Calculated properties

Formula & Symmetry & System & Method & Work function [eV] \\
\hline
Ti2Cu3Al(010) surface & Cmmm, #65 & 19.0 Å thick layer & AM05 & 3.29 \\